First-principles data

r²SCAN+rVV10 run on α-cristobalite SiO2(101) with mixed OSiMe3/OH termination (2.4 and 2.4 nm⁻², respectively), etch step (*O)Si(CH3)3 + HF(g) → *OH + SiF(CH3)3(g) (HF breaking the last Si-O back bond), cell area 1.63 nm² finished: length of the new O-H bond in the product = 0.97 Å